First-principles data

DFT-r2SCAN predicts that Sc3Zr2Sb3 (P63/mcm) has a mean Sc Bader volume of 14.6 Å3, a mean Zr Bader volume of 17.3 Å3 and a mean Sb Bader volume of 34.8 Å3.